BEEF-vdW gives CaGe3S4 (Pm) a computed lowest direct bandgap of 0.879 eV.